Compound & Symmetry & System & Functional & Remark & Result \\
\hline
ordered Mg₀.₅Zn₀.₅O & Pmc2₁ & Na on the Mg site (Na_Mg), alloy with ordered site occupancies & HSE06 & not checked against measurements & luminescence band width at 300 K for capture of an electron by the defect with charge 0 0.56 eV \\
the gas-phase oxidative addition Ru(tmm)(CO)2 + H2S → RuH(tmm)(SH)(CO)2 & - & tmm: trimethylenemethane & transition-state theory with Eckart tunneling on ωB97M-V//ωB97X-D3(BJ) & this method missed its lab check on rates; needs a change of spin, so may be far slower; may be far slower at low pressure; a path in another spin may be far faster & log_10 P_rxn per collision (triplet PES, T = 100 °C, high-pressure limit) -21.5; log_10 P_rxn per collision (triplet PES, T = 200 °C, high-pressure limit) -17.7; log_10 P_rxn per collision (triplet PES, T = 300 °C, high-pressure limit) -15.1; log_10 P_rxn per collision (triplet PES, T = 400 °C, high-pressure limit) -13.3 \\
parallel bilayer of MgBr2 on GaSe in AbbA AbC stacking & - & anion positions in capital letters, lowest plane first, strained to remove the lattice mismatch & optB86b-vdW & not checked against measurements & electrostatic potential difference (vacuum above minus vacuum below) 49.8 mV \\
Ge(110), with one H on each top Ge atom & - & etch step (*Ge)(*GeH)2GeH + Br(g) → (*Ge)(*GeH)2Ge• + HBr(g) (Br• taking H), 1.36 nm² cell & RPBE//r2SCAN+rVV10 & r2SCAN+rVV10 missed its lab check on barriers; a barrierless path may exist; a higher saddle may lie on the way; a lower path may exist; other bonds change too; semilocal DFT tends to lower or remove radicals' barriers; the etchant has already bound at the start; the saddle covers only part of the step; the saddle may be that of another motion & reverse activation energy relative to the adsorbed products 0.43 eV \\
polar o-Hf₀.₅Zr₀.₅O₂ co-doped with cation-site Sc (3.12%) and anion-site H (1.56%) & - & at zero stress, single quasirandom Zr₁₆Hf₁₅ScO₆₃H supercell without domain walls, tensor axes: 1 long axis, 3 along P (P = 0 in fluorite) & LDA & not checked against measurements & second-order elastic constant C11 412 GPa; second-order elastic constant C22 400 GPa; second-order elastic constant C33 387 GPa; second-order elastic constant C23 136 GPa; second-order elastic constant C13 131 GPa; second-order elastic constant C12 167 GPa \\
a shorted capacitor of polar (Pca21) Hf0.5Zr0.5O2 (001) between Ni(111) electrodes & - & 8 cation planes thick, ordered alloy, fcc Ni strained to fit the film, abrupt single-domain model, polarization counted from cubic fluorite & PBEsol with a finer k-mesh on r2SCAN+rVV10 geometries & the same calculation in r2SCAN+rVV10 missed its lab check; includes any change in the interface's bonding & Φn(P away from electrode) − Φn(P toward electrode) -0.67 eV \\
amorphous GeSe network & - & reaction Ge-Se + H2 → Ge-H + H-Se of one molecule with one Ge-Se bond, at one 2.4 Å bond picked as typical, with the attacked Ge bonded to 2 Se and 2 Ge, and the leaving Se to 2 Ge at an angle of 96° to the bond, at the transition state & r2SCAN+rVV10 & a learned potential made the glass & imaginary wavenumber ν̃‡ with the spectator glass atoms fixed 990 cm⁻¹; Ge–Se distance (attacked atom to leaving atom) 2.80 angstrom; Ge–H attack distance (target atom to the attacking atom of the molecule) 1.80 angstrom; r(attacking H···transferred H) 0.97 angstrom; distance d(Se–H) between the leaving and transferred atoms 1.79 angstrom \\
diamond(111), with one H on each top C atom & - & ordered monolayer of the alkene C10H20 (C-H* + R-CH=CH2 → C-CH2CH2R*, R = octyl), 4.56 molecules per nm², 1 per cell & rev-vdW-DF2 & this kind of calculation missed its lab check; such tilts were far too large & inclination of the molecular tails to the surface normal 39 deg \\